Simulation summary

| formula | symmetry | case | functional | result |
|---|---|---|---|---|
| Rh2SbTe6 | Pm | - | r²SCAN+rVV10 | net magnetic moment μ 0.00 Bohr magnetons per atom |
| tetragonal Fe7Ni2Al | P4/mmm | double counting: fixed, bands: r2scan, kelvin: 600 | r²SCAN+DMFT at 600 K with a fixed double counting, paramagnetic | Eg (DMFT, paramagnetic) 0.0 eV |
| orthorhombic MnAu6Zn | Pcca | - | r2SCAN meta-GGA | density 16.08 g/cm³; formation energy ΔEcp relative to the most competing phases 9 meV atom⁻¹; cohesive energy Ec 3.34 eV atom⁻¹; D(EF) 0.27 per eV per atom |
| MgCr2As2 | P42/nmc | - | r²SCAN+rVV10 | E_f -0.24 eV atom⁻¹ |
| triclinic Mn2Al13 | P-1 | - | r2SCAN meta-GGA | E_f -0.06 eV atom⁻¹ |
| orthorhombic NiCu4P2 | Ibam | - | PET-MAD, harmonic, on a structure that the potential relaxed and DFT didn't | lowest Γ-point optical phonon frequency from a machine-learned potential (negative if imaginary) -34 1/cm; highest Γ-point phonon frequency without LO-TO splitting (machine-learning potential) 361 1/cm; lowest phonon frequency at cell-doubling wavevectors from a machine-learning potential (negative if imaginary) -39 1/cm; wavenumber of the largest imaginary mode from a machine-learned force field (written as negative, 0 if absent) -39 1/cm; highest phonon wavenumber calculated with a machine-learning force field 367 1/cm |
| tetragonal MgPd8Pt71 | P4/m | - | r2SCAN meta-GGA | net magnetic moment μ 0.20 Bohr magnetons per atom |
| monoclinic LiAgBeSiS4 | Pc | - | r²SCANh | computed band gap 4.12 eV |
| rhombohedral Sn(OH)Br | R-3 | - | r²SCAN+rVV10 | atomic volume 23.7 Å3/atom |
| rhombohedral ScMgNi5 | R-3m | - | r2SCAN meta-GGA | atomic volume 12.8 Å3/atom |
| triclinic KMoO2 | P-1 | - | r2SCAN meta-GGA | bulk modulus B0 116 GPa |
| triclinic Ba3HfSe5 | P-1 | - | r2SCAN meta-GGA | computed band gap 1.53 eV |